Simulation summary

At the r²SCAN+rVV10 shifted to the HSE06 gap level, SiSeS (space group Cmmm) shows a zero-frequency electronic refractive index of 2.27, an optical permittivity ε_opt of 5.15, a RI at 589 nm of 2.36, an optical birefringence (λ → ∞) of 0.262, a 589 nm birefringence of 0.326 and a V-number of 18.
At the r²SCAN level, NaCuZrTeSe2 (space group No. 63) shows a centroid of the occupied Te 5p PDOS (EF = 0) of -3.36 eV, an electron occupation of the 4p subshell per selenium atom of 4.8 and a centroid of the occupied Se 4p PDOS (EF = 0) of -3.72 eV.
According to r²SCAN, Ni3PdGa3Al (space group No. 146) has a distance between the nearest nickel and gallium atoms of 2.40 Å, a distance between the nearest nickel and aluminum atoms of 2.44 Å and a distance between the nearest palladium and gallium atoms of 2.48 Å.
At the r²SCAN+rVV10 level, KFeUSe3 (space group No. 63) shows a g(EF) of 0.33 per eV per atom.
According to r²SCAN, Ni4PdCu4 (space group No. 139) has a (ρλ)_max (worst transport axis) of 11.1 ×10⁻¹⁶ Ω m².
According to r²SCAN, HfNi2Cu (space group No. 139) has a color coordinate L* of 79, a CIELAB a* of 0.00, a color parameter b* of 1 and a chroma (C*ab) of 1.
According to r²SCAN, hcp lanthanum has a bulk modulus K of 24 GPa. In experiments on La (dhcp, P63/mmc), the bulk modulus is 24.3 GPa.
According to r²SCAN, NaAgGa2S4 (space group No. 82) has an electric field gradient Vzz at Na of 0.97 ×10²¹ V/m², a (Vxx − Vyy)/Vzz at the Na site of 0.00, an unsigned quadrupole coupling constant (QCC) of Na of 2.45 MHz, a maximum sodium nuclear quadrupole resonance (NQR) frequency of 1.22 MHz, an electric field gradient Vzz at Ag of 8.00 ×10²¹ V/m² and a (Vxx − Vyy)/Vzz at the Ag site of 0.00.